Calculated properties

Compound; Case; Functional; Remark; log₁₀(D / cm² s⁻¹) in charge state +1 at 100 °C; log₁₀(D / cm² s⁻¹) in charge state +1 at 200 °C; log₁₀(D / cm² s⁻¹) in charge state +1 at 300 °C; log₁₀(D / cm² s⁻¹) in charge state +1 at 400 °C
H interstitial defect in a low-density amorphous InGaZnO4 network (5.24 g cm⁻³); mean over samples; r2SCAN + transition-state theory; "a learned potential made the glass; the activation energy is too high, to judge by measurements"; -18.4; -14.9; -12.7; -11.1